Calculated properties

otherwise H-covered Ge(001)-2×1, with one Sn atom as the first atom's partner in its dimer, reaction Cl* + H* → HCl(g) (recombinative desorption) at neighbouring atoms of two dimers in one row (Ge-Cl and Ge-H), 2.56 nm² cell; HSE06-D3(BJ)//r2SCAN+rVV10 (remark: r2SCAN+rVV10 missed its lab check on barriers; no saddle was found); activation energy barrier (Ea) 2.28 eV
(2×1)-reconstructed Si(100) surface with each dimer atom capped by a single Cl, etch step (*O)(*Si)(*SiCl)SiCl + HCl(g) → (*Si)(*SiCl)SiCl2···*OH (HCl adding across the Si-O back bond; O inserted in one of its back bonds), simulation cell of 1.18 nm²; rev-vdW-DF2//r2SCAN+rVV10 (remark: r2SCAN+rVV10 missed its lab check on barriers); activation energy from the adsorbed state 1.12 eV; E(TS) − E(separated reactants) 0.97 eV; activation energy of the reverse reaction 0.04 eV; overall energy barrier (largest rise from any state to a later one) 1.12 eV